DFT results

compound & symmetry & case & experiment & functional & remark & result \\
\hline
TiO2 & Pnma & (010) surface, 5.7 Å film & TiO2 (rutile, P42/mnm): electron affinity 4 eV (single crystal, vacuum-reduced n-type, derived using Au work function 4.9 eV, Au Schottky barrier height) & PBE+U & - & EA 4.0 eV \\
TiWC & P3m1 & - & - & PBE & - & cell volume per atom 13 Å^3/atom \\
ZnPS3 & C2/m & sheet, 1 layer & - & BLYP+D3 & - & EA 3.4 eV \\
TiSiC2 & P3m1 & Ta on the Ti site (Ta_Ti) (site 1 of 2), sublattice concentration 1/8 & - & PBEsol & doubtful & cell spin magnetic moment 0.063 μB; maximum spin magnetic moment on a single atom 0.006 μB \\
YSc4InN6 & Cm & Hf substituting for Sc (site 3 of 4), 1 in 8 & - & r²SCAN & doubtful & substitution energy E_sub 0.1 eV \\
NbAl2Ga & I-4m2 & - & - & r²SCAN & - & DOS near EF (about ±0.4 eV) 0.141 states/eV per atom \\
ScAl3O6 & R3 & - & - & SevenNet-l3i5 (machine-learned potential) & - & C44 107.3 GPa; maximum zone-centre phonon frequency ω_max of the modelled cell 699.5 cm^-1; ν_VRH 0.274; longitudinal sound speed in the polycrystalline material 9.578 km/s; aggregate shear-wave velocity VS 5.346 km/s; θD from the mean sound velocity 837.8 K \\
ordered Cs0.5Rb0.5I & R-3m & - & - & PBE & - & compression modulus 9 GPa \\
ScCd3(0001) & P6_3/mmc & 9.6 Å slab & - & r2SCAN+rVV10 & - & work function 4.0 eV \\
Ag3Cu3Sn2 & Pmm2 & neutral vacant Sn site (Va_Sn) (site 2 of 2), 32-atom supercell, -0.75% in-plane biaxial strain, (100)-oriented in the ordered crystal's frame, pure-element reservoirs & - & PBE & doubtful: it includes the strain energy of another functional's geometry & defect formation energy 0.5 eV \\
TaP(11-20) & P-6m2 & 10.0 Å slab & - & PBEsol & - & DOS near EF (about ±0.2 eV) 0.481 states/eV per atom \\
Fe2PdCo3Ni3 & P31m & - & - & PET-OMat-S (machine-learned potential) & - & cell volume per atom 11 Å^3/atom \\
rutile VO2(100) & P4_2/mnm & 11.3 Å slab & VO2 (P21/c): work function 4.81 eV & PBEsol & - & work function 5.7 eV \\
SnGeO4 & P2 & - & - & r²SCAN & - & mean bond length at the Ge site for 4-fold coordination 1.749 angstrom \\
ferroelectric LiNbO3 & R3c & W on the Nb site (W_Nb), sublattice concentration 1/8 & - & PBE & - & cell parameter a 5.188 angstrom; c lattice constant 13.93 angstrom; ⟨dNN⟩ (dopant site, 3-fold coordination) 1.921 angstrom; ΔV_atom/V_atom -0.448 % \\
rutile-type SiO2(100) & - & 8.4 Å slab & - & r²SCAN & - & average distance from each atom to its closest neighbor 1.728 angstrom; geometric slab thickness excluding atomic radii 8.058 angstrom; minimum distance between any two atoms 1.683 angstrom \\
Ta3Nb3C2N & P3 & S on the C site (S_C) (site 2 of 2), S doping level: 25% & - & optB88-vdW & - & DOS near EF (about ±0.4 eV) 0.371 states/eV per atom \\
ordered Ge0.5Si2.5N4 & Pm & neutral vacant N site (Va_N) (site 6 of 8), cell size N_atoms = 28 & - & PBE & doubtful & cell spin magnetic moment 0.500 μB; maximum spin magnetic moment on a single atom 0.050 μB \\
SnF4 & I4/mmm & - & formation enthalpy -1188 kJ/mol (298.15 K) & LDA & doubtful: it includes the strain energy of another functional's geometry & E_form -2.6 eV atom⁻¹ \\
ordered Si0.5Ge0.5 & P3m1 & - & Si0.5Ge0.5 (alloy, amorphous): optical gap 1.43 eV (film, hydrogenated a-Si,Ge:H, about 50 at.% Ge, magnetron sputtered, Tauc plot) & rSCAN & - & calculated largest energy gap near the Fermi level 0.570 eV; calculated electronic gap between occupied and empty levels 0.570 eV \\
LiAgReI6 & R3 & isolated sheet, 1 monolayer & - & rev-vdW-DF2 & - & E_form -0.5 eV atom⁻¹ \\
SrGa2Al2 & Imm2 & - & - & PBEsol & - & E_form -0.3 eV atom⁻¹ \\
Al2PAs & R3m & (11-20) surface, 4.0 Å film & - & LDA & doubtful: it includes the strain energy of another functional's geometry & surface energy γ 0.8 J m⁻² \\
ordered W0.5Mo0.5O3 & Pm & isolated sheet, 2L & - & PBEsol & - & calculated band gap Eg 0.4 eV \\
rock-salt BaO & Fm-3m & (110) surface, 9.8 Å film & bulk BaO (Fm-3m): band gap 3.8 eV & HSE06@PBE & - & calculated band gap Eg 2.6 eV \\
Ag2GaSn(11-20) & P-6m2 & 4.8 Å slab & - & PBE & - & surface energy γ 0.5 J m⁻² \\
AlB3N2P2 & P21/m & - & - & r2SCAN+D3(BJ) & doubtful & E_form -0.4 eV atom⁻¹ \\
CdTi2SnO6 & R3 & Sb substituting for Sn, 1 in 4 & - & PBEsol & - & substitution energy E_sub 1.4 eV \\
Sn3CSi8 & Cm & - & - & PBE & - & calculated band gap Eg 0.3 eV \\
CaMg2I6 & C2/m & isolated sheet, 1 monolayer & - & PBE+D3(BJ) & - & average distance from each atom to its closest neighbor 2.949 angstrom; thickness between the outermost atoms 3.575 angstrom; cell parameter a 4.218 angstrom; cell length b 22.10 angstrom \\
ordered In0.5Al1.5O3 & R3 & neutral vacant Al site (Va_Al) (site 2 of 3), 40-atom simulation cell, with respect to the elemental phases & - & PBEsol & - & defect formation energy 12.2 eV \\
LiF & Fm-3m & (110) surface, 4.3 Å film & LiF (Fm-3m): electron affinity 1 eV (nanostructure, 15 nm nanocrystalline film on Si(001), not epitaxial, (e) & r²SCAN & - & EA 0.7 eV \\